{"formula": "Au1 Ca2 Pt1", "sg": "#38", "xc": "HSE12", "density of states within about 0.4 eV of the Fermi level [states/eV per atom]": 0.304}
{"formula": "B2 Fe1 Rh5 Ti2", "sg": "#127", "case": "Va_Rh (q = 0) (4-fold site), 40-site supercell", "xc": "r2SCAN", "remark": "doubtful: the cells may be in different spin or electronic states, so their differences needn't come from the stated change", "density of states within about 0.4 eV of the Fermi level [states/eV per atom]": 0.594, "spin polarisation near the Fermi level [%]": -8.09, "net spin moment of the cell [μB]": 20.16}
{"formula": "Co3 Rh3 W2", "sg": "#187", "case": "Va_W (q = 0) (site 1 of 2), 24-site supercell", "xc": "r2SCAN", "density of states within about 0.4 eV of the Fermi level [states/eV per atom]": 0.809, "spin polarisation near the Fermi level [%]": -29.09, "net spin moment of the cell [μB]": 11.37, "largest spin moment on one atom [μB]": 1.506}
{"formula": "Mn1 Ni3", "sg": "#194", "case": "Cd_Mn, 1 in every 6 substituted", "xc": "optB88-vdW", "density of states within about 0.4 eV of the Fermi level [states/eV per atom]": 1.285, "spin polarisation near the Fermi level [%]": -3.59, "net spin moment of the cell [μB]": 24.72, "largest spin moment on one atom [μB]": 3.132}
{"formula": "Cu6 Ga5 Sc3", "sg": "#12", "xc": "SOGGA", "density of states within about 0.4 eV of the Fermi level [states/eV per atom]": 0.505}
{"formula": "Al1 Co4 Nb1", "sg": "#216", "case": "vanadium on the Nb site, 1 in every 4 substituted", "xc": "SOGGA", "density of states within about 0.4 eV of the Fermi level [states/eV per atom]": 1.270, "spin polarisation near the Fermi level [%]": -9.06, "net spin moment of the cell [μB]": 2.576, "largest spin moment on one atom [μB]": 0.210}
{"formula": "Ca2Cu3ZnGe4", "sg": "P-4m2", "xc": "PBEsol", "density of states within about 0.4 eV of the Fermi level [states/eV per atom]": 0.320}
{"formula": "N3 Ti2 Zr1", "sg": "#164", "case": "Pb_Zr, 1 in every 8 substituted", "xc": "rVV10", "density of states within about 0.4 eV of the Fermi level [states/eV per atom]": 0.405}